Simulation summary

Q: What does DFT-PBE give for beta-zinc pyrovanadate in C2/m, No. 12 (at p = 12 GPa)?
A: The longest distance from O to its first shell of neighbours is 1.742 Å and the change in volume is -12.41 %.

Q: What does DFT-PBE give for TaNbRu2 in P4/mmm (-2.4% biaxial strain in the (001) plane)?
A: The lowest optical phonon at the zone centre (negative if imaginary) is 99.59 cm⁻¹.

Q: What does PBE+D3(BJ) give for NbReS4 in R3m (at 1.5 GPa)?
A: The net moment is 0.04 μB/atom.

Task: estimate the DFT-PBEsol result for nickel monoaluminide in P-6m2, No. 187.
Answer: density of states within about 0.2 eV of the Fermi level 0.380 states/eV per atom and mean Fermi velocity 6.235 10⁵ m/s